Calculated properties

Compound, Space group, System, Functional, Remark, Result
aqueous Al-O scission with HCl as the etching species (Al(OH)2(H2O)-OAl(OH)2(H2O) cluster for Al2O3), -, "microsolvated by 3 additional H2O, c(preassociated etchant) = 1 mol/L, entering ligand first adds to the metal center", DLPNO-CCSD(T)/CBS//B3LYP-D4 plus ωB97M-V/SMD solvation, "this method missed its lab check; the change with temperature is unreliable; the metal has fewer neighbors than in many solids, so may react far more easily than its film; the metal may hold too few waters; ωB97M-V's barriers on metals are below measured ones; forms with a further bridge, which can be much lower, were left out", "log10 of the Eyring rate per bond in s⁻¹ (80 °C, 1 mol/L of preassociated etchant) 3.4"
α-Al2O3, R-3c, "C on O's site, charge -2, no free-carrier scattering, 1e20 defects/cm³, averaged over directions", PBEsol (partly with r2SCAN force constants) + T-matrix and Boltzmann transport, the same calculation in r2SCAN missed its lab check on dopants that give free carriers; the defect's scattering is probably a little low; the change in the bonds probably reaches beyond the atoms calculated, lattice thermal conductivity at 200 K 55.8 W/(m K); lattice thermal conductivity at 400 K 22.6 W/(m K); lattice thermal conductivity at 600 K 14.8 W/(m K)
formation of surface-bound cyclopentadienyl and SiCl3 from adsorbed cyclo[CH(SiCl3)CHCHCHCH] on the Si termination of tetragonal MoSi2(112), -, -, RPBE//rev-vdW-DF2, not checked against measurements; the surface itself rearranges, reaction energy (each species adsorbed separately) -0.16 eV
clean monoclinic HfO2(-111) slab, -, "C atom (in C2H6N; bonded to 3 H and N; one of 2 alike) of the adsorbed product of the step Hf(NMe2)4 → Hf(NMe2)3* + NMe2*, θ = 0.76 nm⁻²", r2SCAN+rVV10, the product may have lower forms, shortest bond length C-H 1.09 Å; longest bond length C-H 1.10 Å; bond length C-N 1.45 Å; height above the adsorbate-free surface's top heavy atom 2.1 Å